Calculated properties

PBEsol on HSE06 geometries predicts that Ge on Al's site next to O on N's site in wurtzite AlN (P63mc) (charge -1, spin 1/2, about C1 symmetry, nucleus: N with 4 Al at 1.88 to 1.90 Å, 3.47 Å from the atom with the most spin) (remark: this charge is never the stable one) has a ¹⁴N Fermi contact hyperfine constant of 16.9 MHz, a ¹⁴N dipolar HFCC A_dip (A∥ = A_iso + 2A_dip) of 1.37 MHz, a C_Q(¹⁴N) of 0.15 MHz and a net spin within the atom's Voronoi cell of 0.037 electrons.

r2SCAN on HSE06 geometries gives the Zn_Ga–F_N center in GaN (charge 0, spin 1/2, about C1 symmetry, nucleus: N with 4 Ga at 1.93 to 1.95 Å, 1.95 Å from the atom with the most spin) (remark: this charge is never the stable one; in a test radical the isotropic part was over 25% off the all-electron value) a ¹⁴N Fermi contact hyperfine constant of 37.5 MHz and a ¹⁴N dipolar HFCC A_dip (A∥ = A_iso + 2A_dip) of 3.43 MHz.

HSE06 hybrid DFT gives Co_B in cubic BN (charge 0, spin 1, about Cs symmetry, nucleus: N with 3 B at 1.51 to 1.53 Å and 1 Co at 1.79 Å, 1.79 Å from the atom with the most spin) a ¹⁴N Fermi contact hyperfine constant of 4.62 MHz, a ¹⁴N dipolar HFCC A_dip (A∥ = A_iso + 2A_dip) of 3.02 MHz, a C_Q(¹⁴N) of -1.31 MHz, an asymmetry parameter of the electric-field-gradient (EFG) tensor of 0.18, a net spin within the atom's Voronoi cell of 0.098 electrons and a spin-up minus spin-down s occupation in the atom's PAW sphere of 0.004 electrons.

HSE06 hybrid DFT gives the Si_N–Hf_Si center in beta-Si3N4 (charge 0, spin 1/2, on the N site with 3 Si at a mean 1.74 Å, about C1 symmetry, nucleus: N with 4 Si at 1.80 to 2.03 Å, 2.03 Å from the atom with the most spin) a ¹⁴N Fermi contact hyperfine constant of 2.65 MHz, a ¹⁴N dipolar HFCC A_dip (A∥ = A_iso + 2A_dip) of 2.47 MHz, a C_Q(¹⁴N) of -1.26 MHz, an asymmetry parameter of the electric-field-gradient (EFG) tensor of 0.80, a net spin within the atom's Voronoi cell of 0.038 electrons and a spin-up minus spin-down s occupation in the atom's PAW sphere of 0.001 electrons.

r2SCAN on HSE06 geometries gives Cr on Si's site in Si2N2O (Cmc21) (charge 0, spin 1, about C1 symmetry, nucleus: N with 2 Si at 1.71 Å and 1 Cr at 1.83 Å, 1.83 Å from the atom with the most spin) (remark: in a test radical the isotropic part was over 25% off the all-electron value) a ¹⁴N Fermi contact hyperfine constant of -3.13 MHz and a ¹⁴N dipolar HFCC A_dip (A∥ = A_iso + 2A_dip) of -0.83 MHz.

HSE06 hybrid DFT predicts that the Na_Mg–N_O center in MgO (charge 0, spin 1, about C2v symmetry, nucleus: N with 5 Mg at 2.19 to 2.22 Å and 1 Na at 2.24 Å, part of the defect and with the most spin) has a ¹⁴N Fermi contact hyperfine constant of 9.47 MHz, a ¹⁴N dipolar HFCC A_dip (A∥ = A_iso + 2A_dip) of -19.5 MHz, a C_Q(¹⁴N) of -7.33 MHz, an asymmetry parameter of the electric-field-gradient (EFG) tensor of 0.02, a net spin within the atom's Voronoi cell of 1.583 electrons and a spin-up minus spin-down s occupation in the atom's PAW sphere of 0.028 electrons.